Computed values

InGaZnO4 quenched into the amorphous state at 270 K ps⁻¹, O atom (bonded to 1 In and 3 Zn; 3.26 Å from the defect) at an O vacancy (charge +2; the missing O was bonded to 2 In and 1 Ga; nearest metals In at 2.6 Å, In at 2.6 Å, Zn at 2.8 Å, In at 2.9 Å and Ga at 3.1 Å)
functional: LAK on r2SCAN geometries
remark: such values missed their lab check; a learned potential made the glass
quadrupole coupling C_Q of ¹⁷O: 1.54 MHz